Computed values

wurtzite AlP in P63mc, (10-10) surface, 13.5 Å film by PBE → average nearest-neighbor distance 2.348 Å, height difference between the highest and lowest nuclei in the film 11.64 Å, minimum interatomic distance 2.265 Å
AuScO$_{2}$ in #194, (10-10) surface plane, film 5.6 angstroms in thickness by PBEsol → average nearest-neighbor distance 2.009 Å, height difference between the highest and lowest nuclei in the film 4.564 Å, minimum interatomic distance 1.989 Å
ScSbSe$_{2}$Te in #160, 2D sheet, layer count 3 by PBE+D3(BJ) → average nearest-neighbor distance 2.795 Å, z$_{max}$ − z$_{min}$ of the atomic positions 25.95 Å, mean interlayer spacing ⟨d⟩ 9.614 Å
zinc tin arsenide in #156, (11-20) surface plane, film 8.4 angstroms in thickness by PBE → average nearest-neighbor distance 2.515 Å, height difference between the highest and lowest nuclei in the film 6.840 Å, minimum interatomic distance 2.427 Å
ordered PtGe$_{0.5}$Si$_{0.5}$, (100)-oriented film, t$_{film}$ ≈ 7 Å, surface ∥ parent {110}_tet, Zr replacing the outermost Ge by PBEsol → average nearest-neighbor distance 2.474 Å, z$_{max}$ − z$_{min}$ of the atomic positions 6.132 Å, nearest-neighbour distance from a substitution site to the rest of the slab 2.531 Å
ordered In$_{0.5}$Al$_{0.5}$N in #122, (110) surface plane, film 8.4 angstroms in thickness by PBE → average nearest-neighbor distance 1.929 Å, height difference between the highest and lowest nuclei in the film 7.083 Å, minimum interatomic distance 1.806 Å
GeSc2Se2Te2 in Imm2, (100) surface, 8.4 Å film by PBEsol → average nearest-neighbor distance 2.656 Å, height difference between the highest and lowest nuclei in the film 6.791 Å, minimum interatomic distance 2.525 Å
PbAs$_{2}$O$_{6}$ in #162, (11-20) surface plane, film 5.0 angstroms in thickness by PBE → average nearest-neighbor distance 1.829 Å, height difference between the highest and lowest nuclei in the film 3.975 Å, minimum interatomic distance 1.689 Å
Zr2SSe3 in Cm, sheet, 3 layers by r2SCAN+D3(BJ) → average nearest-neighbor distance 2.625 Å, z$_{max}$ − z$_{min}$ of the atomic positions 15.45 Å, mean interlayer spacing ⟨d⟩ 6.133 Å
α-tungsten disilicide, (001) surface plane, film 11.8 angstroms in thickness by PBE → average nearest-neighbor distance 2.578 Å, height difference between the highest and lowest nuclei in the film 10.36 Å, minimum interatomic distance 2.551 Å
3R-molybdenum diselenide, 2D sheet, layer count 4 by PBE+D3(BJ) → average nearest-neighbor distance 2.527 Å, z$_{max}$ − z$_{min}$ of the atomic positions 22.38 Å, mean interlayer spacing ⟨d⟩ 6.343 Å
iron diantimonide in #58, (010) surface plane, film 12.9 angstroms in thickness by PBEsol (remark: doubtful) → average nearest-neighbor distance 2.495 Å, height difference between the highest and lowest nuclei in the film 11.62 Å, minimum interatomic distance 2.424 Å